Simulation summary

Al_Si at the C49-TiSi₂(131)/Si(111) interface, 0.65×10¹⁴ per cm²
functional: r2SCAN
remark: an idealized interface; this method failed its lab check
segregation energy (from the interior of Si): -1.26 eV
segregation energy (from the interior of C49-TiSi2): -0.14 eV
shift of the electron barrier (doped less clean): -0.04 eV

manganese telluride (101̄0) (P6₃/mmc)/zirconium silicate (100) (I4₁/amd) stack
functional: r2SCAN+rVV10 with HSE06 band edges
valence offset (film less substrate): 4.37 eV
conduction offset (film less substrate): -1.05 eV

zinc oxide (0001)–HfPd₃ interface
functional: r2SCAN with HSE06 band edges
remark: this method failed its lab check
electron barrier: -0.37 eV
hole barrier: 2.87 eV

P212121 BeO2H2(001) on Pm-3m Na3OCl(100)
functional: r2SCAN+rVV10 with HSE06 band edges
valence offset (film less substrate): -2.50 eV
conduction offset (film less substrate): 1.45 eV

silicon triboride (010) (Imma)/KSnAs (101̄0) (P6₃mc) stack
functional: r2SCAN+rVV10 with HSE06 band edges
valence offset (film less substrate): -1.63 eV
conduction offset (film less substrate): -0.30 eV

barium pyrophosphate in contact with 4H-SiC
functional: r2SCAN with hybrid band edges
remark: a learned potential made the glass; this method failed a lab check: barrier for electrons
electron barrier: 2.564 eV

BiAlO₃ (112̄0) (R3c) covered by Bi₂In₄S₉ (001) (P2₁/m)
functional: r2SCAN+rVV10
shortest distance across: 2.14 Å

Zr₅Te₄ (100) (I4/m)/indium tantalate (110) (P2/c)
functional: r2SCAN+rVV10 with HSE06 band edges
remark: this method failed a lab check: a barrier's change between two metals on one substrate
electron barrier: 1.31 eV
hole barrier: 4.05 eV

crystalline Hf₃TiC₄ electrode on alumina, with 7 O/nm² at the interface
functional: r2SCAN
remark: a learned potential made the glass; this method failed its lab check
effective work function: 4.306 eV

nickel (111) (Fm3̄m) covered by magnesium oxide (100) (Fm3̄m)
functional: r2SCAN+rVV10
remark: an idealized interface; this method failed its lab check
inverse interface capacitance with relaxed ions: -1.5 m²/F
added equivalent oxide thickness with relaxed ions: -0.5 Å

P4/nmm TmOI(001) on R-3 Ba2BiSbO6(01-12)
functional: r2SCAN+rVV10
shortest distance across: 3.28 Å

ScPd₃ (110) (Pm3̄m) covered by SmRh (110) (Pm3̄m)
functional: r2SCAN+rVV10
work of separation: 3.27 J/m²
shortest distance across: 2.72 Å
contact potential: -1.11 eV